Simulation summary

Formula & Symmetry & Method & Density of electronic states at ε$_{F}$ [per eV per atom] \\
\hline
GaCu$_{4}$La$_{2}$Si$_{3}$ & P$\bar{4}$m2 & r2SCAN & 0.35 \\
Al$_{4}$Ba$_{7}$Ge$_{9}$ & Fmm2 & r2SCAN & 0.37 \\